Simulation summary

1. Cr1 N3 Sr2 (P-1): GW (G0W0@r2SCAN) calculated electronic band gap 1.67 eV
2. Cr1 O6 Ti1 W1 (P42nm): DFT-HSE06 calculated electronic band gap 1.08 eV
3. Ge1 Se5 Y6 (C2/m): DFT-HSE06 calculated electronic band gap 0.00 eV
4. Ba2 Cu1 O8 Pt1 Y2 (Pnma): DFT-r2SCAN calculated electronic band gap 0.92 eV
5. Cr2 Mg1 O16 P4 Sb2 (P-1): DFT-HSE06 calculated electronic band gap 3.49 eV
6. Rb2Zn3Se4 (Ibam): DFT-HSE06 calculated electronic band gap 3.20 eV
7. Bi6 Ca1 In8 (R-3): DFT-HSE06 calculated electronic band gap 0.00 eV
8. RbCoC4O4 (C2/c): DFT-HSE06 calculated electronic band gap 5.12 eV